First-principles data

formula & symmetry & case & method & remark & result \\
\hline
PdPt$_{6}$Mo & P4/mmm, no. 123 & Pt-site Au (next to 4 Pd and 8 Pt), 1-in-24 replacement & PBEsol & - & density of states within about 0.4 eV of the Fermi energy 0.967 states/eV per atom \\
Al$_{5}$NiCo$_{2}$Ru$_{2}$ & Amm2, no. 38 & (010) facet, d$_{slab}$ = 8.1 Å & HSE12s & - & computed band gap E$_{g}$ 0.00 eV \\
manganese monogermanide (MnGe) & P6/mmm, no. 191 & (10-11) facet, d$_{slab}$ = 10.8 Å & PBEsol & - & density of states within about 0.2 eV of the Fermi energy 0.768 states/eV per atom; spin polarisation near the Fermi level -0.71 %; maximum local spin moment 2.664 μ_B \\
CuBe & Pm-3m, no. 221 & (110) facet, d$_{slab}$ = 20.7 Å & HSE06 & doubtful: it includes the strain energy of another functional's geometry & specific surface energy 1.75 J/m^2 \\
SrLaSi4 & I-4m2 & (100) surface, 4.4 Å film & HISS+SOC & - & WF 3.09 eV \\
H$_{6}$AlO$_{4}$I & C2/c, no. 15 & Al-site Hg, 1-in-4 replacement & PBEsol & - & ΔE$_{sub}$ 8.79 eV \\
Al$_{9}$AgCu$_{2}$Ti$_{3}$ & R3, no. 146 & - & PBEsol & - & density of states within about 0.4 eV of the Fermi energy 0.594 states/eV per atom; TiCuAl$_{3}$–TiAgAl$_{3}$ mixing energy (P3m1 endmembers as reference) 3.960 meV per atom \\
GaZrSe & P4/nmm, no. 129 & neutral antisite Se on the Ga sublattice, 24-site supercell & r²SCAN-L & - & density of states within about 0.4 eV of the Fermi energy 0.311 states/eV per atom \\
Ni$_{8}$N & Fm-3m, no. 225 & (111) facet, d$_{slab}$ = 4.1 Å & HISS & doubtful & net magnetic moment μ 0.82 μB per atom \\
AuAgLa$_{6}$O$_{12}$ & C2/m, no. 12 & - & SevenNet-0 (machine-learned potential) & - & heat of formation -2.69 eV atom⁻¹ \\
Ni$_{6}$ScP$_{4}$ & P-6m2, no. 187 & neutral H interstitial, 33-site supercell & PBEsol & - & maximum host-atom displacement Δr$_{max}$ 0.153 Å \\
TaNbFe2Co2Ga2 & P-4m2 & - & PBEsol+DMFT & - & computed band gap E$_{g}$ 0.00 eV \\
Eu$_{3}$BaH$_{4}$Cl$_{4}$ & I4mm, no. 107 & - & r2SCAN & - & mean atomic volume 19.9 Å³ per atom \\
TaAsTe & Immm, no. 71 & - & HSE06 & doubtful: it includes the strain energy of another functional's geometry & heat of formation -0.45 eV atom⁻¹ \\
GaPt$_{2}$Mg & I4/mmm, no. 139 & neutral Ga monovacancy, pure-element reservoirs, 32-atom supercell & r²SCAN+SOC & - & formation enthalpy 1.21 eV \\
D022 tantalum trialuminide & I4/mmm, no. 139 & Al-site Sb (site 1 of 2), 1-in-27 replacement & HSE06 & - & ΔE$_{sub}$ 2.43 eV \\
Ni$_{4}$Si & I4/m, no. 87 & Ni-site Zn, 4.17% Zn substitution & HSE12s & - & density of states within about 0.4 eV of the Fermi energy 0.544 states/eV per atom \\
WZrPdSe$_{6}$ & - & Se-site Sb (site 4 of 6) in a sheet, 1-in-18 replacement & r2SCAN & doubtful: the result may have an error that comes from the set-up or the analysis & average bond length at the dopant site (3 nearest neighbors) 2.733 Å \\
Sn2GeSe6 & C2/m & sheet, 2 layers & PBEsol+D3 & - & VBM depth below vacuum 5.69 eV \\
AgSnCrSe3 & Cmcm & - & PET-OMat-S (machine-learned potential) & - & polycrystalline shear modulus in the Voigt-Reuss-Hill approximation 15.56 GPa; Young's modulus E in the Hill approximation 41.57 GPa; Poisson's ratio (Hill) 0.336; v$_{L}$ (polycrystal) 3.276 km/s; v$_{t}$ (polycrystal) 1.630 km/s; Debye temperature from elastic constants 187.9 K \\
ZrMoSi & Pnma & (010) surface, 5.2 Å film & HSE06 & - & density of states within about 0.2 eV of the Fermi energy 0.653 states/eV per atom \\
TlF3 & Pnma & (010) surface, 10.6 Å film & PET-MAD-S 1.6 (machine-learned potential) & - & specific surface energy 0.32 J/m^2 \\
Cd$_{3}$BeSe$_{4}$ & P-43m, no. 215 & Cd-site Ga, 1-in-12 replacement & HSE06 & - & computed widest band gap in the vicinity of the Fermi level 1.763 eV; computed gap between the highest occupied and lowest unoccupied levels 0.000 eV \\
Pt$_{5}$Ta & Cmmm, no. 65 & - & HSE06 & doubtful: it includes the strain energy of another functional's geometry & heat of formation -0.66 eV atom⁻¹ \\